First-principles data

[r2SCAN meta-GGA] TaAs in I41md, freestanding NW (wire axis ∥ [100], D = 1.64 nm), Ta21As21 per period, 42 atoms in total (remark: partly reconstructed from the ideal cut; magnetic here, unlike the bulk, perhaps spuriously): mean bond-length relaxation (d_relaxed − d_ideal)/d_ideal from the ideal cut = 0.7 %, maximum internuclear distance across the wire = 16.1 Å
[r2SCAN meta-GGA] Cu in Fm-3m, freestanding NW (wire axis ∥ [100], D = 0.45 nm), 5 atoms/cell: mean bond-length relaxation (d_relaxed − d_ideal)/d_ideal from the ideal cut = -4.6 %, maximum internuclear distance across the wire = 3.6 Å
[r2SCAN meta-GGA] CoSi in P213, freestanding NW (wire axis ∥ [111], D = 0.42 nm), Co5Si5 per period, 10 atoms in total (remark: partly reconstructed from the ideal cut; magnetic here, unlike the bulk, perhaps spuriously): mean bond-length relaxation (d_relaxed − d_ideal)/d_ideal from the ideal cut = 0.0 %, maximum internuclear distance across the wire = 3.2 Å
[r2SCAN meta-GGA] Nb in Im-3m, freestanding NW (wire axis ∥ [110], D = 1.09 nm), 24 atoms/cell (remark: magnetic here, unlike the bulk, perhaps spuriously): mean bond-length relaxation (d_relaxed − d_ideal)/d_ideal from the ideal cut = -2.7 %, maximum internuclear distance across the wire = 9.7 Å
[r2SCAN meta-GGA] Rh in Fm-3m, free-standing 0.44 nm diameter [110] nanowire, 3 atoms per repeat (remark: the relaxation wasn't fully converged; magnetic here, unlike the bulk, perhaps spuriously): mean bond-length relaxation (d_relaxed − d_ideal)/d_ideal from the ideal cut = -3.7 %, maximum internuclear distance across the wire = 2.4 Å
[r2SCAN meta-GGA] RhSi in P213, freestanding NW (wire axis ∥ [110], D = 1.07 nm), Rh23Si23 per period, 46 atoms in total: mean bond-length relaxation (d_relaxed − d_ideal)/d_ideal from the ideal cut = -1.5 %, maximum internuclear distance across the wire = 10.1 Å
[r2SCAN meta-GGA] NbAs in I41md, freestanding NW (wire axis ∥ [110], D = 0.96 nm), Nb10As10 per period, 20 atoms in total (remark: partly reconstructed from the ideal cut): mean bond-length relaxation (d_relaxed − d_ideal)/d_ideal from the ideal cut = 0.6 %, maximum internuclear distance across the wire = 8.0 Å
[r2SCAN meta-GGA] Al in Fm-3m, freestanding NW (wire axis ∥ [100], D = 0.45 nm), 4 atoms/cell (remark: magnetic here, unlike the bulk, perhaps spuriously): mean bond-length relaxation (d_relaxed − d_ideal)/d_ideal from the ideal cut = -2.6 %, maximum internuclear distance across the wire = 2.7 Å
[r2SCAN meta-GGA] Ag in Fm-3m, freestanding NW (wire axis ∥ [100], D = 1.31 nm), 32 atoms/cell: mean bond-length relaxation (d_relaxed − d_ideal)/d_ideal from the ideal cut = -0.9 %, maximum internuclear distance across the wire = 11.7 Å
[r2SCAN meta-GGA] MoP in P-6m2, freestanding NW (wire axis ∥ [0001], D = 0.76 nm), Mo5P5 per period, 10 atoms in total (remark: magnetic here, unlike the bulk, perhaps spuriously): mean bond-length relaxation (d_relaxed − d_ideal)/d_ideal from the ideal cut = 1.4 %, maximum internuclear distance across the wire = 7.4 Å
[r2SCAN meta-GGA] NiAl in Pm-3m, freestanding NW (wire axis ∥ [111], D = 1.27 nm), Al27Ni27 per period, 54 atoms in total: mean bond-length relaxation (d_relaxed − d_ideal)/d_ideal from the ideal cut = -0.9 %, maximum internuclear distance across the wire = 11.5 Å
[r2SCAN meta-GGA] Ta in Im-3m, freestanding NW (wire axis ∥ [111], D = 1.73 nm), 37 atoms/cell (remark: magnetic here, unlike the bulk, perhaps spuriously): mean bond-length relaxation (d_relaxed − d_ideal)/d_ideal from the ideal cut = -1.5 %, maximum internuclear distance across the wire = 15.7 Å